{"compound": "orthorhombic ordered Cd₀.₆Hg₀.₄S", "space_group": "Imm2, #44", "system": "+1.5% biaxial strain in the (001) plane", "method": "Stillinger-Weber (force field)", "E(ε) − E(0) [meV per atom]": 3.667, "⟨σ∥⟩ (tension positive) [GPa]": 1.534}
{"compound": "rhombohedral In₂Al₂P₃Sb", "space_group": "R3m, #160", "method": "r²SCAN", "volume [Å3/atom]": 25.0}
{"compound": "Na2BaIrO4", "space_group": "I-4m2", "method": "HSE", "formation energy from the elements [eV atom⁻¹]": -1.60}
{"compound": "trigonal SiSb₄Se₇", "space_group": "P3̄m1, #164", "method": "DFT-LDA", "remark": "doubtful: the gap is so narrow that the bands may be inverted", "me* [m₀]": 0.11}
{"compound": "cubic Zr₄Ni₅Ag₃Sn₄", "space_group": "P4̄3m, #215", "method": "PET-OMat-S (machine-learned potential)", "longitudinal acoustic velocity (polycrystalline average) [km/s]": 4.245, "shear sound speed (polycrystalline) [km/s]": 1.654, "Debye temperature from elastic constants [K]": 216.0}
{"compound": "tetragonal TaMoCo₅Pt", "space_group": "P4/mmm, #123", "method": "GGA-PBEsol", "volume [Å3/atom]": 12.0}
{"compound": "BaCoC2O6", "space_group": "R-3m", "method": "PBEsol+SOC", "N(E) within ~0.2 eV of EF [states/eV per atom]": 0.448, "maximum local spin moment [μ_B]": 2.580, "largest absolute orbital contribution to an atom's magnetic moment [μ_B]": 0.406}
{"compound": "monoclinic Fe₂TeSeS₂", "space_group": "Pm, #6", "method": "rMS-RPBEl", "formation energy from the elements [eV atom⁻¹]": -0.22}
{"compound": "hexagonal ScHf₃C₂Te₂", "space_group": "P6̄m2, #187", "method": "PET-MAD-S 1.6 (machine-learned potential)", "shear sound speed (polycrystalline) [km/s]": 3.123, "Debye temperature from elastic constants [K]": 394.6}
{"compound": "MgTi2O4", "space_group": "Cmcm", "method": "GFN1-xTB (tight binding)", "N(E) within ~0.4 eV of EF [states/eV per atom]": 0.971}
{"compound": "triclinic C₄Cl₄S₃", "space_group": "P1̄, #2", "system": "at 1.5 GPa", "method": "HSE06+D3(BJ)", "calculated minimum direct band gap [eV]": 3.023, "hole effective mass (harmonic mean over directions) [m₀]": 3.478}
{"compound": "rhombohedral ordered In₀.₄Ga₀.₆N", "space_group": "R3m, #160", "method": "r²SCAN", "hole effective mass (harmonic mean over directions) [m₀]": 0.286}
{"compound": "monoclinic Ag₅BiO₅", "space_group": "C2/m, #12", "system": "+1.6% biaxial strain in the (001) plane", "method": "MACE-MPA-0 (machine-learned potential)", "volume [Å3/atom]": 15.3}
{"compound": "monoclinic MgCd₂Zn₆", "space_group": "C2/m, #12", "method": "HSE", "N(E) within ~0.2 eV of EF [states/eV per atom]": 0.213}
{"compound": "tetragonal ordered Mg₀.₂₅Hg₀.₇₅Te", "space_group": "P4̄m2, #115", "method": "GGA-PBEsol", "bulk modulus B [GPa]": 40}
{"compound": "Mg2YSbO6", "space_group": "R3", "system": "+3.6% shear strain between [0001] and [1-100]", "method": "HSE", "average distance from each atom to its closest neighbor [angstrom]": 2.016, "d_min(Mg–first shell) [angstrom]": 2.010, "maximum first-shell Mg–neighbour separation r_max [angstrom]": 2.273}